Simulation summary

MACE-MPA-0 (machine-learned potential) run on GeBiSbS4 in I-4m2 finished: volume = 24.1 Å³ per atom